* clean (110) surface of niobium, Mo atom (in Cl4Mo; bonded to 4 Cl, and to 4 Nb of the surface) of the adsorbed product of the step MoCl5 → MoCl4* + Cl*, 0.81 nm⁻² coverage: PBEsol ΔSCF on r²SCAN+rVV10 geometries (remark: its lab check passed, but had no case like this; its calibration, in a metal, may not carry over; the product may have lower forms; less sure for a transition metal in a compound) core-level Mo 3d5/2 binding energy (from the Fermi level, calibrated to one measured line) 227.45 eV
* clean (110) surface of copper, Mo atom (in Cl4Mo; bonded to 4 Cl, and to 5 Cu of the surface) of the adsorbed product of the step MoCl5 → MoCl4* + Cl*, 0.93 nm⁻² coverage: RPBE ΔSCF on r²SCAN+rVV10 geometries (remark: its lab check passed, but had no case like this; its calibration, in a metal, may not carry over; the product may have lower forms; about the mean of a spin-split line; less sure for a transition metal in a compound) core-level Mo 3d5/2 binding energy (from the Fermi level, calibrated to one measured line) 228.06 eV
* bare C54-TiSi2(001), Mo atom (in Cl2MoO; bonded to O and 2 Cl, and to 2 Si and 2 Ti of the surface) of reacted MoOCl4 (split into Cl2Mo (on Si and Ti), O (on Si and Ti) and 2 × Cl (on Ti)), coverage 0.64 per nm²: RPBE ΔSCF on r²SCAN+rVV10 geometries (remark: its lab check passed, but had no case like this; the thin slab distorts; the surface is metastable, as it has a lower form; its calibration, in a metal, may not carry over; other products may be lower; less sure for a transition metal in a compound) core-level Mo 3d5/2 binding energy (from the Fermi level, calibrated to one measured line) 227.62 eV
* amorphous Al2O3 sandwiched between Mo(110) electrodes with 6.2 additional O atoms/nm², Mo atom (bonded to 2 O at 2.15 to 2.25 Å and 7 Mo at 2.54 to 3.12 Å; 3.0 Å from the defect's centre; in the electrode's outer plane) at La on Mo's site (0.6 Å outside the electrode's outer plane) in a stack: LAK ΔSCF on r²SCAN geometries (remark: atoms' shifts narrowly missed their lab check; one small model of the interface; the stack has a lower, rebuilt form) core-level Mo 3d5/2 binding energy (from the Fermi level, calibrated to one measured line) 227.95 eV, core-level Mo 3d binding-energy shift (relative to the mean line inside the electrode without the defect) -0.17 eV
* m-HfO2(010) between Mo(110) electrodes, Mo atom (bonded to 1 H at 1.78 Å and 10 Mo at 2.69 to 3.15 Å; bonded to the added H; in the electrode's outer plane) at H on O's site (1.8 Å into the monoclinic HfO2(010) from the electrode's outer plane) in a stack: r²SCAN ΔSCF (remark: atoms' shifts narrowly missed their lab check; one small model of the interface; atoms move off their sites) core-level Mo 3d5/2 binding energy (from the Fermi level, calibrated to one measured line) 227.96 eV, core-level Mo 3d binding-energy shift (relative to the mean line inside the electrode without the defect) -0.18 eV
* clean (110) surface of molybdenum, surface Mo atom (bonded to 2 H and 10 Mo; 0.1 Å above the adsorbate-free surface's top heavy atom) beside reacted SiH3(NMe2) (split into C2H6NSi (on Mo) and 3 × H (on Mo)), 0.89 nm⁻² coverage: r²SCAN ΔSCF on r²SCAN+rVV10 geometries (remark: its lab check passed, but had no case like this; other products may be lower) core-level Mo 3d5/2 binding energy (from the Fermi level, calibrated to one measured line) 227.88 eV, core-level Mo 3d5/2 binding-energy shift (relative to the substrate's own line) -0.02 eV, initial-state part of the Mo 3d5/2 shift (relative to the substrate's own line) 0.17 eV, final-state (screening) part of the Mo 3d5/2 shift (relative to the substrate's own line) -0.19 eV